VCrTlO₄ (Pmmn) by r²SCAN -> maximum spin magnetic moment on a single atom 2.860 μB